First-principles data

Calculations on a Cu substitutional on Mn in a sheet of Ca$_2$MnI$_6$ (1 in 4) with HSE06 (remark: doubtful: the cell's symmetry or starting geometry may have kept it from a lower structure) yield a valence band maximum below the vacuum level of 6.88 eV.
Calculations on a two-dimensional crystal of Sn$_3$Se$_3$S with HSE06 yield a valence band maximum below the vacuum level of 5.20 eV.